clean Pd(111) surface, surface Pd atom (bonded to H and 9 Pd, and to 2 B of the adsorbate; 0.1 Å above the adsorbate-free surface's top heavy atom) beside reacted B2H6 (split into B2H5 (on Pd) and H (on Pd)), coverage 0.95 per nm² / r2SCAN+rVV10 (remark: other products may be lower) / bond distance R(Pd–H) 1.89 angstrom / length of the shortest palladium–palladium bond 2.77 angstrom / largest bond length d(Pd–Pd) 2.80 angstrom / surface–adsorbate Pd–B bond length 2.16 angstrom